[DFT-r2SCAN] IrPd₂Sn₄ (10-11) (R-3m), 10.8 Å thick layer: density of electronic states g(E) within roughly 0.2 eV on either side of the Fermi level = 0.488 states/eV per atom
[LDA+SOC] iron, slab cut parallel to the (0001) plane, thickness ≈ 8 Å: density of electronic states g(E) within roughly 0.2 eV on either side of the Fermi level = 1.614 states/eV per atom, maximum local spin moment = 0.789 μ_B, largest single-atom μ_orb (magnitude) = 0.022 μ_B
[DFT-PBEsol] BaAg₃In, slab cut parallel to the (100) plane, thickness ≈ 8 Å: density of electronic states g(E) within roughly 0.2 eV on either side of the Fermi level = 0.597 states/eV per atom
[DFT-HSE06] Au₂Cu₂SnBi (100) (I4mm), 4.2 Å thick layer (remark: doubtful): density of electronic states g(E) within roughly 0.2 eV on either side of the Fermi level = 0.179 states/eV per atom